DFT results

Compound & System & Theory & Remark & Result \\
\hline
the reaction Al(hfac)(CH3)* → Al(CH3)* + hfac* on Al-terminated θ-CuAl2(001) & hfac: hexafluoroacetylacetonate & rev-vdW-DF2 & this method puts whole depositions too far uphill; the surface itself rearranges & surface reaction energy ΔE, each adsorbate in its own cell 0.45 eV \\
CH3NCH2CHN(CH3)CH3(ads) → CH3NCH2CHN(CH2)CH3(ads) + H(ads) on NiSi(111) with mixed Ni/Si termination & - & optB88-vdW//rev-vdW-DF2 & not checked against measurements & surface reaction energy ΔE, each adsorbate in its own cell -0.15 eV \\
Mo(110) + (2×1)-O(3-fold hollow) at θ = 1/2 & reaction SiMe3(NMe2) → SiMe3* + NMe2* (SiMe3(NMe2) = (dimethylamino)trimethylsilane), 1.12 nm² surface unit cell & optB88-vdW//r2SCAN+rVV10 & not checked against measurements & ΔEr for forming the adsorbed products from the non-interacting reactants -1.60 eV \\
reaction CCHCCHCHO* + O* → CCHCCHCO* + OH* on the Ru(0001) surface & - & RPBE//rev-vdW-DF2 & not checked against measurements & surface reaction energy ΔE, each adsorbate in its own cell 0.38 eV \\
decomposition of adsorbed Al(CH3CH(CH2)CH3)Cl to surface-bound Al(CH3CH(CH2)CH3) and an adsorbed chlorine atom on the Al/Sc-terminated (111) surface of Al3Sc & - & optB88-vdW//rev-vdW-DF2 & this method puts whole depositions too far uphill & surface reaction energy ΔE, each adsorbate in its own cell 0.06 eV \\
a-SiO2 with a surface OH coverage of 4.1 per nm² & reaction O-H* + Hf(NEtMe)4 → O-Hf(NEtMe)3* + HNEtMe (Hf(NEtMe)4 = tetrakis(ethylmethylamido)hafnium) at a full inhibitor layer of butylphosphonic acid (bound by BuPO3H2 + OH* → PC4H10O3* + H2O; 3.4 per nm²), less one molecule per cell,, 1.45 nm² surface unit cell & r2SCAN+rVV10 & not checked against measurements; one patch of a glass that a learned potential made; the separated products may be too high; the slab has a lower form & energy of the separated products relative to the separated reactants -1.01 eV \\
clean tungsten (110) surface & reaction HfCpCl3 → Hf(C5H5)Cl2* + Cl* (HfCpCl3 = trichloro(cyclopentadienyl)hafnium) at a full inhibitor layer of (dimethylamino)trimethylsilane (bound by SiMe3(NMe2) → SiC5H14N* + ½ H2; 2.0 per nm²), less one molecule per cell,, 1.48 nm² surface unit cell & optB88-vdW//r2SCAN+rVV10 & not checked against measurements & ΔEr for forming the adsorbed products from the non-interacting reactants -2.78 eV \\
reaction N2H4* → 2 NH2* on Mo/N-terminated β-Mo2N(001) & - & RPBE//rev-vdW-DF2 & not checked against measurements & surface reaction energy ΔE, each adsorbate in its own cell -2.16 eV \\
amorphous InGaZnO4 with 6.9 OH per nm² & reaction O-H* + O-SiH2(NHtBu)* → (O)2SiH2* + tBuNH2 (later ligand exchange; following O-H* + SiH2(NHtBu)2 → O-SiH2(NHtBu)* + tBuNH2; the grafted Si is bonded to one O of the surface), 1.16 nm² cell & HSE06-D3(BJ)//r2SCAN+rVV10 & not checked against measurements; one patch of a glass that a learned potential made & reaction energy to the separated products at the best site found 0.33 eV \\
a-HfO2 with a surface OH coverage of 6.7 per nm² & reaction MoO2Cl2 → MoO2Cl* + Cl* at a full inhibitor layer of butylphosphonic acid (bound by BuPO3H2 + OH* → PC4H10O3* + H2O; 3.3 per nm²), 1.19 nm² surface unit cell & r2SCAN+rVV10 & not checked against measurements; one patch of a glass that a learned potential made & ΔEr for forming the adsorbed products from the non-interacting reactants -0.85 eV \\
a-Al2O3 with a surface OH coverage of 7.2 per nm² & reaction acetone → acetone* (bound by its C and its O), 1.11 nm² surface unit cell & optB88-vdW//r2SCAN+rVV10 & not checked against measurements; one patch of a glass that a learned potential made; the slab has a lower form & reaction energy from the separated reactants to the adsorbed products, with the surface annealed -0.77 eV \\
a-Si3N4 with an areal density of 4.3 per nm² for NH2 and 4.3 per nm² for NH & reaction N-H* + HfCp(NMe2)3 → N-Hf(C5H5)(NMe2)2* + HNMe2 (HfCp(NMe2)3 = (cyclopentadienyl)tris(dimethylamido)hafnium) at a full inhibitor layer of hexafluoroacetylacetone (enol) (bound by Hhfac + NH2* → C5HO2F6* + NH3; 1.7 per nm²), 1.16 nm² surface unit cell & r2SCAN+rVV10 & not checked against measurements; its edge-sharing tetrahedra may be unusually reactive; one patch of a glass that a learned potential made; the separated products may be too high; the slab has a lower form & energy of the separated products relative to the separated reactants 0.78 eV \\
reaction Ir(MeCp)(chd)* → Ir(MeCp)* + chd* on Ir(211) & chd: 1,3-cyclohexadiene & rev-vdW-DF2 & this method puts whole depositions too far uphill & surface reaction energy ΔE, each adsorbate in its own cell -1.46 eV \\
C2H4 dissociation (C2H4* → 2 CH2*) on the Si termination of IrSi(011) (b < a < c setting) & - & optB88-vdW//rev-vdW-DF2 & not checked against measurements & surface reaction energy ΔE, each adsorbate in its own cell 0.39 eV \\
BH2N(C(CH3)(NCH(CH3)2))(CH(CH3)2)* → iPr-amd* + BH2* on Co(0001) & iPr-amd: N,N'-diisopropylacetamidinate & optB88-vdW//rev-vdW-DF2 & not checked against measurements & surface reaction energy ΔE, each adsorbate in its own cell 0.70 eV \\
a-TiO2 with a surface OH coverage of 4.1 per nm² & reaction [C4H9S]* + MoCl5 → Cl* + [C4H9S]MoCl4 at a full inhibitor layer of butanethiol (bound by BuSH + OH* → C4H9S* + H2O; 2.7 per nm²), 1.46 nm² surface unit cell & rev-vdW-DF2//r2SCAN+rVV10 & not checked against measurements; one patch of a glass that a learned potential made; the separated products may be too high & energy of the separated products relative to the separated reactants -0.57 eV \\
the reaction Si2H6* → SiH3SiH2* + H* on Rh(111) precovered with 6.0 Cl per nm² & 1.01 nm² cell & r2SCAN+rVV10//rev-vdW-DF2 & not checked against measurements; it may split as it lands; a bond is so stretched that an adsorbate may be little more than its pieces; an adsorbed state may be short-lived; the slab's lower magnetic state isn't used & surface reaction energy ΔE, each adsorbate in its own cell -3.54 eV \\
bare TiN(100) & reaction SiH3(NSi2H6) → SiH3* + NSi2H6*, 1.16 nm² cell & rev-vdW-DF2//r2SCAN+rVV10 & not checked against measurements; the product isn't quite the equation's & ΔEr for forming the adsorbed products from the non-interacting reactants -1.51 eV \\
loss of one H atom from adsorbed CH3CH2CHC to the surface, forming CH3CHCHC* and H*, on Al-terminated RuAl(100) & - & optB88-vdW//rev-vdW-DF2 & not checked against measurements & surface reaction energy ΔE, each adsorbate in its own cell -0.14 eV \\
reaction CH3CH2CHC* → CH3CHCHC* + H* on Si-terminated ZrSi2(021) (axes c < a < b) & - & r2SCAN+rVV10//rev-vdW-DF2 & not checked against measurements & surface reaction energy ΔE, each adsorbate in its own cell -0.46 eV \\
the reaction Ta(CH3O)3(NH)* → Ta(CH3OH)(CH3O)2N* on N-terminated ε-TaN(10-11) & - & RPBE//rev-vdW-DF2 & this method puts whole depositions too far uphill & surface reaction energy ΔE, each adsorbate in its own cell 0.62 eV \\
the reaction Ti(CH3)F3* + H* → TiF3* + CH4* on Al-terminated γ-TiAl(110) & - & optB88-vdW//rev-vdW-DF2 & this method puts whole depositions too far uphill & surface reaction energy ΔE, each adsorbate in its own cell 0.54 eV \\
Si(100)-(2×1) with H-Si-Si-H surface dimers (one H per dimer atom) & reaction Si-H* + Mo(MeCp)(CO)2(NO) → Si-Mo(CO)2(NO)* + MeCpH (Mo(MeCp)(CO)2(NO) = dicarbonyl(methylcyclopentadienyl)(nitrosyl)molybdenum), 1.18 nm² surface unit cell & r2SCAN+rVV10 & not checked against measurements & ΔEr for forming the adsorbed products from the non-interacting reactants 0.86 eV; energy of the separated products relative to the separated reactants 1.69 eV; by-product desorption energy 0.83 eV \\
reaction Ti(CH3)(Cp)* → Ti(Cp)* + CH3* on Si-terminated C49-TiSi2(021) (axes a < c < b) & - & optB88-vdW//rev-vdW-DF2 & this method puts whole depositions too far uphill & surface reaction energy ΔE, each adsorbate in its own cell -1.23 eV \\